DFT results

According to HSE06, CsRb3Na2P2 [P3m1] has a highest zone-centre vibration of the computed cell of 173.5 cm⁻¹.